First-principles data

| Crystal | Space group | System | Theory | Remark | Result |
|---|---|---|---|---|---|
| Si-H bond cleavage in Si(SiH3)(SnH3)(OH)-H (a cluster model of SiGeSn) by F⁻ in aqueous solution | - | microsolvated by 3 extra waters, 1 mol/L etchant, associative route | r2SCAN-D4/SMD//B3LYP-D4 | this method missed its lab check | complexation free energy at 25 °C (reactant complex minus separated reactants) 12.8 kJ mol⁻¹; Gibbs free energy of the intermediate (adduct) relative to the separated reactants at 25 °C 26.4 kJ mol⁻¹; G_TS2 − ΣG(isolated reactants) at 25 °C (cleavage of the Si–H bond accompanied by 3 H transfers) 63.9 kJ mol⁻¹; ΔG of the product complex vs. separated reactants (25 °C) -50.1 kJ mol⁻¹ |
| β-Si3N4(0001) with surface densities of 6.0 nm⁻² for NH2 and 6.0 nm⁻² for NH | - | band of the bend of NH bonded to two Si (2 modes per cell) at the reacting site before the step Ru(dmbd)(CO)3 → Ru(dmbd)(CO)2* + CO (dmbd = 2,3-dimethylbutadiene), A_cell = 1.5 nm² | r2SCAN+rVV10 | not checked against measurements | IR intensity per cell with the field normal to the surface 25 km/mol |
| β-SiC | - | B_Si-Al_Si pair, polytype 3C, total charge Q = -1, local symmetry Cs | PBEsol at r2SCAN's lattice | - | ⟨d(B–C)⟩ over 3 C neighbors of the defect B 1.717 Å |
| reaction Al(N(CH3)2)2(dmap)* → Al(N(CH3)2)2* + dmap* on Al/Cu-terminated η2-CuAl(001) (axes b < c < a) | - | dmap: 1-dimethylamino-2-propoxide | optB88-vdW//rev-vdW-DF2 | the same calculation in rev-vdW-DF2 missed its lab check; the barrier may be too low, as DFT didn't follow the whole path | forward activation barrier from the adsorbed reactant 0.92 eV; Ea,app (from the gas-phase reactant) -2.52 eV |
| diamond-cubic Ge | Fd-3m | vacancy of Ge next to interstitial F, in its lowest form at each charge | HSE06 hybrid DFT | - | minimum principal component of the elastic dipole tensor for q = 0 (positive = expansive) -12.8 eV; intermediate eigenvalue of the elastic dipole tensor in charge state 0 (positive for lattice expansion) 0.3 eV; largest principal value of the elastic dipole tensor in charge state 0 (positive for lattice expansion) 7.2 eV |
| one helium atom introduced into the amorphous W2N structure | - | one model cell, saddle point controlling the easiest unbounded migration path, neighbouring W (1.74 Å) and N (1.86, 1.98 Å), no ZPE | PBEsol on rescaled r2SCAN geometries | not checked against measurements; for H in metallic glasses such barriers are mostly above the measured ones; a learned potential made the glass | EP per atom, from He gas 4.33 eV; diffusion barrier 3.53 eV |
| zinc-blende InSb | F-43m | interstitial Co | DD-RSH-CAM | a lower state may be missing; a charge may not be stable; a further charge may be stable; this method missed its lab check | most positive thermodynamically stable charge state 2 e |
| MoCl5 adsorbed on a free monolayer of WSe2 | - | coverage 0.66 per nm², intact | r2SCAN+rVV10 | the gap nearly closes, so it's sensitive to the cell and method | surface distortion energy 0.00 eV; energy cost of distorting the adsorbate from its free geometry to its adsorbed geometry 0.01 eV; ΔE_int of the deformed adsorbate and slab -0.58 eV; ΔEc,nl on adsorption (nonlocal dispersion term) -0.37 eV; change in vibrational zero-point energy (ZPE) due to adsorption 0.01 eV; highest harmonic wavenumber of the adsorbate 438 cm-1 |
| a-In–Ga–Zn–O with cation ratio In:Ga:Zn = 1:3:6 | - | Zn atom (neighbours O at 1.97, 1.98, 2.07, 2.23 and 2.29 Å; nearest metal Zn at 2.88 Å; 2.5 Å from the defect) at interstitial H (charge +1; as a hydroxyl; nearest metals Zn at 2.3 Å, Zn at 2.4 Å, Zn at 2.5 Å, Ga at 2.8 Å and Zn at 2.8 Å) | r2SCAN meta-GGA | such values missed their lab check; a learned potential made the glass | nuclear quadrupole coupling constant C_Q of ⁶⁷Zn -25.7 MHz; quadrupolar asymmetry parameter ηQ 0.17 |
| bare ruthenium (0001) substrate | - | band of the symmetric Ru-Si stretch of Si bonded to two C and three Ru (mixed with the motion of the slab's own bonds; one mode per cell) at the reacting site after the step SiMe3* → SiMe2* + Me* (earlier: SiMe3(NMe2) dissociates at its bond to NMe2), A_cell = 1.0 nm² | r2SCAN+rVV10 | such values missed their lab check in r2SCAN+rVV10; the product may have lower forms | wave number (harmonic) 344 cm-1; harmonic wavenumber with deuterium substituted for hydrogen 317 cm-1 |
| transition state in the aqueous cleavage of the Si-C bond of Si(OH)3-CH3 (a cluster model of a low-k organosilicate) by water | - | no further explicit waters, etchant at 1 mol/L, direct path with no adduct; at this point: Si-O forms, Si-C breaks and H transfer | ωB97M-V/SMD//B3LYP-D4 | - | Si-C WBO (bond to leaving group) 0.39; IAO net charge q(Si) of the central atom 1.89 e; partial charge on the leaving carbon from intrinsic atomic orbital analysis -0.90 e; Si-O Wiberg bond order (forming bond) 0.42 |
| one S atom on free-standing monolayer h-BN with a single B vacancy whose 3 rim atoms are replaced by O | - | - | r2SCAN+rVV10 | r2SCAN+rVV10 missed the one such barrier measured; bonds of the sheet break open | transition-state energy ETS for penetration (isolated-atom reference) 1.75 eV; transmission transition-state energy referenced to the adsorbed atom on the undefected layer 2.49 eV |
| bare CoSi2(111), ending in a Si-Co-Si trilayer | - | ordered monolayer of the amine C10H6F17N (R-NH2 → RNH2*, R = 1H,1H,2H,2H-perfluorodecyl), molecular coverage 2.34 nm⁻², 2 per periodic cell | rev-vdW-DF2 | - | number of gauche dihedrals in the tail chains 0 per cell; mean number of adsorbate–substrate bonds 1 per molecule; mean d(N_mol–Si_surf) 2.01 Å |
| quartz (SiO2) | P3221 | Li_i-N_O pair, spin magnetic moments of 1 and 0 μB in charge states -1 and -2, respectively, metastable in charge state -2 | DD-r2SCAN | one charge is never the lowest (negative U); the pair isn't bound at some charges | (-/2-) double acceptor level above the valence band 9.28 eV; (-/2-) double acceptor level below the conduction band 1.30 eV |
| zinc-blende GaAs | F-43m | N on As's site next to S on As's site, charge 0, spin 1/2, about Cs symmetry, nucleus: Ga with 4 As at 2.45 to 2.47 Å, 4.36 Å from the atom with the most spin, mean of 2 alike | DD-PBE0 on HSE06 geometries | this charge is never the stable one; probably depends on the cell's size; the isotropic part lacks core polarization | Fermi contact term for ⁶⁹Ga 86.0 MHz; ⁶⁹Ga anisotropic hyperfine parameter b (A∥ = a + 2b) 2.39 MHz |
| amorphous indium-zinc oxide (1:5 In:Zn) | - | Zn atom (bonded to 4 O at 1.92 to 2.07 Å) (the lower in coupling of 2 such), pristine, quenched model 6 | r2SCAN with semicore states | such values missed their lab check; a learned potential made the glass | nuclear quadrupole coupling constant C_Q of ⁶⁷Zn 17.5 MHz |